First-principles data

Formula, Symmetry, Theory, Surface energy [J/m2]
Ba3Sb2O8(01-15) slab, R-3m, r²SCAN, 0.61